Meep, on r2SCAN with the gap of HSE06 run on hexagonal InAl₂N₃ in P6₃mc finished: wire-grid extinction ratio at 193 nm = 24.6 dB, wire-grid transmittance at 193 nm = 27 %
r2SCAN run on TiV2C2 in R-3m, (01-18) surface finished: work function = 3.9 eV
r2SCAN run on BaRh2Ga3 in Cmcm, (010) surface finished: surface energy = 1.0 J/m²
r2SCAN run on orthorhombic SrMg₄Ga₂ in Cmmm finished: calculated band gap = 0.0 eV
rev-vdW-DF2 run on TiSBr in Pmmn finished: density = 4.15 g/cm³, energy above competing phases = 6 meV/atom, states at Fermi level = 0.51 per eV per atom
r2SCAN+rVV10 run on tetragonal CuIn₃P₂Se₂ in P4̄m2, temperature: 300 finished: lattice thermal conductivity in its best direction at 300 K by the Boltzmann equation in r2SCAN = 11.38 W/(m K), mean lattice thermal conductivity with one isotope of each element at 300 K by the Boltzmann equation in r2SCAN = 10.23 W/(m K), share of the heat-carrying phonons' scattering that is by four-phonon collisions at 300 K by the Boltzmann equation in r2SCAN = 21.1 %, free path beyond which half of the heat is carried at 300 K by the Boltzmann equation in r2SCAN = 324.2 nm, lattice thermal conductivity along a at 300 K by the Boltzmann equation in r2SCAN = 11.38 W/(m K), lattice thermal conductivity along b at 300 K by the Boltzmann equation in r2SCAN = 11.38 W/(m K)
r2SCAN, Reuss's bound at 300 K run on cubic FeCo₇ in Im3̄m finished: Reuss bulk modulus at 300 K by r2SCAN = 202.3 GPa
r2SCAN run on tetragonal MnPd₄Au₄ in I4/mmm finished: magnetic moment = 0.5 μB per atom
r2SCAN run on zinc-blende AlP finished: volume = 21 Å³ per atom
r2SCAN+rVV10 run on ternary skutterudite Ge₃Ir₂S₃ finished: shear modulus = 88 GPa, Young's modulus = 219 GPa
r2SCAN+rVV10 run on trigonal Li₂HfP₂ in P3̄m1 finished: bulk modulus = 73 GPa
r2SCAN, Reuss's bound at 300 K run on cubic Ba₂NiReO₆ in Fm3̄m finished: Reuss bulk modulus at 300 K by r2SCAN = 137.5 GPa